Calculated properties

[r²SCAN with semicore states] InGaZnO4 quenched into the amorphous state at 3 K ps⁻¹, Zn atom (bonded to 4 O at 1.97 to 2.02 Å), no defects, quench #4 (remark: such values missed their lab check; a learned potential made the glass): electric quadrupole interaction constant C_Q(⁶⁷Zn) = 26.3 MHz